Calculated properties

| crystal | symmetry | case | functional | remark | result |
|---|---|---|---|---|---|
| HfSiO4 | I41/amd | B on Si's site, net spin 1 μB at charge 0 and 0 μB at charge -1 | HISS | such values missed their lab check | vertical emission energy if radiative (electron capture at charge 0) 4.27 eV; vertical photoionization energy (electron release from charge -1) 7.88 eV; vertical emission energy if radiative (hole capture at charge -1) 0.33 eV; vertical photoionization energy (hole release from charge 0) 3.94 eV |
| zinc telluride | - | zinc-site nickel (Ni_Zn), net spin 2 μB at charge 0 and 1 μB at charge -1 | HSE06 | such energies were too low in their lab check | vertical emission energy if radiative (electron capture at charge 0) 1.08 eV; vertical photoionization energy (electron release from charge -1) 1.40 eV; vertical emission energy if radiative (hole capture at charge -1) 0.84 eV; vertical photoionization energy (hole release from charge 0) 1.16 eV |
| ordered Hf0.5Zr0.5O2 | Pc | hafnium-site aluminum (Al_Hf), net spin 2 μB at charge +1 and 1 μB at charge 0 | r2SCAN | the same atoms are lower as another defect; one charge would lose its carrier to a band; such energies were too low in their lab check | vertical emission energy if radiative (electron capture at charge +1) 3.52 eV |
| monoclinic gallium(III) oxide | - | sulfur–vacancy complex (S_O–V_O), on the O site with 3 Ga neighbours at a mean 1.91 Å and the O site with 3 Ga neighbours at a mean 1.91 Å, net spin 1 μB at charge +1 and 0 μB at charge 0, in a metastable form at charge 0 | DD-r²SCAN | one charge is never the lowest (negative U); the host also self-traps holes; such values missed their lab check | vertical emission energy if radiative (hole capture at charge 0) 1.93 eV; vertical photoionization energy (hole release from charge +1) 5.13 eV |
| silicon | - | indium–oxygen complex (In_Si–O_i), net spin 1 μB at charge 0 and 0 μB at charge -1 | HSE06 | the pair isn't bound at some charges; such energies were too low in their lab check | vertical emission energy if radiative (electron capture at charge 0) 0.43 eV; vertical photoionization energy (hole release from charge 0) 0.71 eV |
| diamond (carbon) | - | arsenic–vacancy pair (As_C–V_C), net spin 1 μB at charge 0 and 0 μB at charge -1 | HSE06 | such energies were too low in their lab check | vertical emission energy if radiative (electron capture at charge 0) 3.87 eV; vertical photoionization energy (electron release from charge -1) 4.04 eV; vertical emission energy if radiative (hole capture at charge -1) 1.26 eV; vertical photoionization energy (hole release from charge 0) 1.43 eV |
| baddeleyite-type hafnia | - | carbon–lanthanum complex (C_O–La_Hf), on the O site with 4 Hf neighbours at a mean 2.20 Å, net spin 1 μB at charge -2 and 0 μB at charge -3, in a metastable form at charge -3 | HSE06 | the pair isn't bound at some charges; such energies were too low in their lab check | vertical emission energy if radiative (electron capture at charge -2) 0.84 eV; vertical photoionization energy (electron release from charge -3) 2.72 eV |
| α-aluminum oxide | R-3c | interstitial nitrogen (N_i), net spin 1 μB at charge +2 and 2 μB at charge +1 | DD-r²SCAN | the same atoms are lower as another defect; a lower electronic state was found; such values missed their lab check | vertical emission energy if radiative (electron capture at charge +2) 1.03 eV; vertical photoionization energy (electron release from charge +1) 9.98 eV; vertical emission energy if radiative (hole capture at charge +1) 0.16 eV; vertical photoionization energy (hole release from charge +2) 9.12 eV |
| α-quartz SiO2 | P3221 | C on O's site next to interstitial Cu, net spin 0 μB at charge +3 and 1 μB at charge +2, in a metastable form at charge +2 | r2SCAN | the same atoms are lower as another defect; a lower electronic state was found; the pair isn't bound at some charges; an unsure charge correction; such energies were too low in their lab check | vertical emission energy if radiative (electron capture at charge +3) 4.74 eV; vertical photoionization energy (hole release from charge +3) 1.87 eV |
| zinc oxide | - | zinc-site bismuth (Bi_Zn), net spin 1 μB at charge +2 and 0 μB at charge +1 | DD-r²SCAN | such values missed their lab check | vertical emission energy if radiative (electron capture at charge +2) 1.78 eV; vertical photoionization energy (electron release from charge +1) 3.25 eV; vertical emission energy if radiative (hole capture at charge +1) 0.10 eV; vertical photoionization energy (hole release from charge +2) 1.57 eV |
| bixbyite indium(III) oxide | - | indium–oxygen divacancy (V_In–V_O), on the In site with 6 O neighbours at a mean 2.19 Å, net spin 1 μB at charge 0 and 0 μB at charge -1 | DD-r²SCAN | one charge is never the lowest (negative U); the host also self-traps holes; such values missed their lab check | vertical emission energy if radiative (hole capture at charge -1) 0.84 eV; vertical photoionization energy (hole release from charge 0) 3.24 eV |
| zinc-blende InP | F-43m | Pd on In's site, net spin 3 μB at charge 0 and 2 μB at charge -1 | DD-r²SCAN | the spin is unsure; such values missed their lab check | vertical emission energy if radiative (electron capture at charge 0) 0.57 eV; vertical photoionization energy (electron release from charge -1) 0.90 eV; vertical emission energy if radiative (hole capture at charge -1) 0.58 eV; vertical photoionization energy (hole release from charge 0) 0.91 eV |
| cubic Y2O3 | Ia-3 | Cu on Y's site, on the Y site with 6 O neighbours at a mean 2.28 Å, net spin 2 μB at charge 0 and 1 μB at charge -1, in a metastable form at charge 0 | HSE06 | the host also self-traps holes; such energies were too low in their lab check | vertical emission energy if radiative (hole capture at charge -1) 0.19 eV; vertical photoionization energy (hole release from charge 0) 2.42 eV |
| InGaZnO4 | P2/m | Si on Ga's site next to Zn on Ga's site, with its cations ordered, net spin 1 μB at charge +1 and 0 μB at charge 0 | DD-r²SCAN | such values missed their lab check | vertical emission energy if radiative (electron capture at charge +1) 1.83 eV; vertical photoionization energy (electron release from charge 0) 4.01 eV; vertical emission energy if radiative (hole capture at charge 0) 0.07 eV; vertical photoionization energy (hole release from charge +1) 2.25 eV |
| tetragonal STO | - | titanium-site magnesium (Mg_Ti), net spin 1 μB at charge -1 and 0 μB at charge -2 | HISS | one charge is never the lowest (negative U); depends on the cell's size; may include a distortion of the host itself; such values missed their lab check | vertical emission energy if radiative (electron capture at charge -1) 1.85 eV; vertical photoionization energy (hole release from charge -1) 2.21 eV |
| 4H-silicon carbide | P6_3mc | boron–magnesium complex (B_C–Mg_Si), on the quasi-cubic site of C and the quasi-cubic site of Si, net spin 2 μB at charge +1 and 1 μB at charge 0, in a metastable form at charge 0 | HSE06 | one charge is never the lowest (negative U); such energies were too low in their lab check | vertical emission energy if radiative (electron capture at charge +1) 0.45 eV; vertical photoionization energy (electron release from charge 0) 1.17 eV; vertical emission energy if radiative (hole capture at charge 0) 1.97 eV; vertical photoionization energy (hole release from charge +1) 2.69 eV |